Simulation summary

Mg₃RhAg (Cmcm) | r2SCAN meta-GGA | electronic density of states near the Fermi level (within about 0.4 eV): 0.370 states/eV per atom
AgSn₄Se₅ (I4/m) | r2SCAN-L (remark: doubtful: it includes the strain energy of another functional's geometry) | ΔEf: -0.36 eV per atom
Ag3Cu2Al2 (R3m), (11-20) surface, 7.0 Å film | DFT (PBEsol) | surface energy σ: 1.17 J/m2
Ni8Al (I4/mmm), (001) surface, 5.2 Å film | DFT-LDA | workfunction: 4.86 eV
In₂GaNSb₂ (P3m1) | r2SCAN meta-GGA | electronic density of states near the Fermi level (within about 0.2 eV): 0.178 states/eV per atom
Ti2ZnAl3 (P63/mmc) | r2SCAN meta-GGA | electronic density of states near the Fermi level (within about 0.4 eV): 0.618 states/eV per atom
In2Al2AsSb3 (P3m1), (11-20) surface, 11.0 Å film | r2SCAN meta-GGA | EA: 3.86 eV
PtPd₆Ag (P4/mmm), neutral Pt antisite on the Pd site (PtPd) (next to 2 Ag, 8 Pd and 2 Pt), 32-atom supercell, referenced to the pure elements | PET-MAD-S 1.6 (machine-learned potential) | ΔEf: -0.09 eV
RuN₂ (Pnnm), Br dopant on a N site (BrN), 1 of 16 replaced | r2SCAN+SOC (remark: doubtful: it includes the strain energy of another functional's geometry) | substitution energy E_sub: 2.71 eV
Nb₁₅In (Pm3̄m) | optB88-vdW | electronic density of states near the Fermi level (within about 0.4 eV): 1.112 states/eV per atom
CsRbSb2S4 (C2), neutral Sb vacancy (2-fold site), 32-atom cell | r2SCAN+rVV10 | total spin magnetic moment of the cell: 1 Bohr magnetons | highest spin magnetic moment among all atomic sites: 0.088 Bohr magnetons
Mg₅Pt₃ (I4/mcm), (101) face, 11.7 Å thick film | HSE12s (remark: doubtful) | electronic density of states near the Fermi level (within about 0.2 eV): 0.366 states/eV per atom
RuIr8 (I4/mmm), (110) surface, 11.5 Å film | HSE06 hybrid DFT (remark: doubtful: it includes the strain energy of another functional's geometry) | surface energy σ: 3.35 J/m2
LaSi, (001) film, about 12 Å thick | DFT (PBEsol) | lattice constant a: 3.961 Å | lattice constant b: 8.356 Å | mean distance to the closest neighbouring atom: 2.756 Å | height difference Δz between the highest and lowest atoms: 10.26 Å
LaAu₆ (C2/c), (010) face, 7.8 Å thick film | HSE06 hybrid DFT | electronic density of states near the Fermi level (within about 0.2 eV): 0.258 states/eV per atom
La2Pd4InGe3 (P-4m2), neutral Pd vacancy (site 2 of 3), 30-atom cell | DFT (PBEsol) | electronic density of states near the Fermi level (within about 0.4 eV): 0.605 states/eV per atom
Nb₂CSSe, sheet | MVS | electronic density of states near the Fermi level (within about 0.4 eV): 0.268 states/eV per atom
GdCoSi₃ (I4mm), (100) face, 8.1 Å thick film | DFT (PBEsol) | electronic density of states near the Fermi level (within about 0.2 eV): 0.508 states/eV per atom | spin polarisation in the vicinity of the Fermi level: -1.37 % | highest spin magnetic moment among all atomic sites: 6.940 Bohr magnetons
Rb₂K₂Zn₂SiGe (Amm2) | GW (G0W0@r2SCAN) | theoretical energy band gap: 1.09 eV
NiPt₃Cu₁₂ (Im3̄m) | r2SCAN meta-GGA | electronic density of states near the Fermi level (within about 0.4 eV): 0.516 states/eV per atom | ΔH_mix relative to PtCu₃ (Pm3̄m) and NiCu₃ (Pm3̄m): 6.104 meV atom⁻¹
MoPd₂Ge₃ (Pmc2₁), (110) face, 10.0 Å thick film | HSE06 hybrid DFT (remark: doubtful: it includes the strain energy of another functional's geometry) | surface energy σ: 1.61 J/m2
TiNb₃ (P4/mmm) | DFT (PBEsol) | electronic density of states near the Fermi level (within about 0.4 eV): 1.520 states/eV per atom
TiTa₄W₅ (P4/mmm), (101) face, 9.4 Å thick film | DFT (PBEsol) | electronic density of states near the Fermi level (within about 0.2 eV): 0.854 states/eV per atom
Pd₃CuGa₂ (Ibam), (010) face, 6.6 Å thick film | r2SCAN meta-GGA | workfunction: 4.76 eV
TiSe₂ (Fd3̄m), (001) face, 7.5 Å thick film | r2SCAN+SOC (remark: doubtful: it includes the strain energy of another functional's geometry) | surface energy σ: 0.40 J/m2
RhSn₂ (I4/mcm), Ni dopant on a Sn site (NiSn), 1 of 16 replaced | DFT-LDA | electronic density of states near the Fermi level (within about 0.4 eV): 0.495 states/eV per atom
Ir₃RhAl₄ (I4/mmm), (100) face, 4.2 Å thick film | PBEsol+DMFT | largest screened d-shell local moment in the paramagnetic phase: 0.080 Bohr magnetons | instantaneous d-shell moment (maximum over sites): 1.118 Bohr magnetons | quasi-particle mass in units of the bare band mass: 1.029
Sr₂ScPt₄Zn₃ (P4̄m2), neutral Sc vacancy (VSc), 40-atom supercell, referenced to the pure elements | HSE06 hybrid DFT (remark: doubtful: it includes the strain energy of another functional's geometry) | ΔEf: 2.47 eV
Au₅Ag₂ (C2/c), (001) face, 14.9 Å thick film | HISS | theoretical energy band gap: 0.00 eV
Nb₂V₂C₃ (C2/m), Cr dopant on a vanadium site (Cr_V), Cr doping level: 25% | TASK | electronic density of states near the Fermi level (within about 0.4 eV): 0.453 states/eV per atom
In₄GaAs₃Sb₂ (Cm), (010) face, 8.7 Å thick film | DFT (PBEsol) | EA: 3.90 eV
LaHf₂Ir₂ (I4/mmm), (100) face, 4.5 Å thick film | r2SCAN meta-GGA | electronic density of states near the Fermi level (within about 0.2 eV): 1.037 states/eV per atom